DFT results

At the OFR2 level, B2 HfCo in Pm-3m shows a ρ of 12.48 g/cm^3 and a D(EF) of 0.44 per eV per atom. According to r2SCAN, V5O4 in C2/m has a ρ of 5.85 g/cm^3, a decomposition energy ΔEd (compound minus competing phases) of 59 meV per atom and a cohesive energy Ec of 5.82 eV per atom. According to PBEsol, Bi16Te23 in C2/m has a ρ of 6.13 g/cm^3, a decomposition energy ΔEd (compound minus competing phases) of 43 meV per atom and a D(EF) of 0.25 per eV per atom. According to r2SCAN, BaO (barium oxide) in P6_3/mmc has a ρ of 5.12 g/cm^3, a decomposition energy ΔEd (compound minus competing phases) of 42 meV per atom and a cohesive energy Ec of 5.16 eV per atom. Experiment gives BaO (Fm-3m) a density of 5.992 g/cm³ and a cohesive energy of 983 kJ/mol (298.15 K, enthalpy of atomisation at 298 K). At the r2SCAN level, Hf in Fm-3m shows a ρ of 13.21 g/cm^3, a decomposition energy ΔEd (compound minus competing phases) of 85 meV per atom, a cohesive energy Ec of 6.28 eV per atom and a D(EF) of 1.34 per eV per atom. In experiments on Hf (P63/mmc), the cohesive energy is 6.44 eV per atom (0 K). In experiments on Hf (hexagonal, P63/mmc), the density is 13.28 g/cm³ (293 K). According to r2SCAN+rVV10, In25Se24 in Cm has a ρ of 5.49 g/cm^3, a decomposition energy ΔEd (compound minus competing phases) of 56 meV per atom, a cohesive energy Ec of 3.26 eV per atom and a D(EF) of 0.14 per eV per atom. According to r2SCAN, Th2Ni11Zn6 in R-3m has a ρ of 9.73 g/cm^3, a decomposition energy ΔEd (compound minus competing phases) of 81 meV per atom, a cohesive energy Ec of 4.06 eV per atom and a D(EF) of 0.54 per eV per atom. According to r2SCAN, CaLu2O4 in P4_122 has a ρ of 7.36 g/cm^3, a decomposition energy ΔEd (compound minus competing phases) of 79 meV per atom and a cohesive energy Ec of 6.76 eV per atom. Measurements on CaLu2O4 (CaFe2O4 type, Pnma) find a density of 8.09 g/cm³ (single crystal, X-ray diffraction). At the r2SCAN level, Ag3Ta4S8 in P6_3mc shows a ρ of 7.48 g/cm^3, a decomposition energy ΔEd (compound minus competing phases) of 46 meV per atom, a cohesive energy Ec of 5.20 eV per atom and a D(EF) of 0.24 per eV per atom. At the optB86b-vdW level, AuInO2F2 in P2/m shows a ρ of 7.16 g/cm^3 and a decomposition energy ΔEd (compound minus competing phases) of 71 meV per atom. According to r2SCAN, SnTa2TeO10 in P1 has a ρ of 7.70 g/cm^3, a decomposition energy ΔEd (compound minus competing phases) of 23 meV per atom and a cohesive energy Ec of 5.75 eV per atom. According to r2SCAN, LaCu2Al10 in Fmmm has a ρ of 4.09 g/cm^3, a decomposition energy ΔEd (compound minus competing phases) of 40 meV per atom, a cohesive energy Ec of 3.88 eV per atom and a D(EF) of 0.40 per eV per atom.